First-principles data

According to PBEsol, In4AlP5 (R3m, No. 160) (uniaxial strain ε = +1% along [0001]) has a mean lateral strain ε_lat of -0.228 %.
At the PBEsol level, Au3Li (Pm-3m, No. 221) shows an incompressibility of 128 GPa.
At the r²SCAN level, ZnInAl (P4mm, No. 99) shows a DOS within ~0.2 eV of E_F of 0.335 states/eV per atom.
At the PBE+U level, Gd2Au2Sn (P4/mbm, No. 127) shows an E_form of -0.8 eV per atom.
According to PBEsol, In2AlAs3 (P3m1) (-3.6% uniaxial strain along [11-20], other dimensions held) has a calculated E_g^dir of 0.169 eV.
At the SevenNet-0+D3(BJ) (machine-learned potential) level, Sr2TiHfO6 (I4/m, No. 87) shows an E_form of -3.4 eV per atom.
At the PBEsol level, InAlN2 (P3m1, No. 156) (remark: doubtful) shows a ⟨ε_∞⟩ of 6.358.
According to PBE, Na2TaNbO6 (P4/m, No. 83) (ε_biax = +1% in the (001) plane) has an ε_⊥ (normal to the (001) plane) of -0.270 %.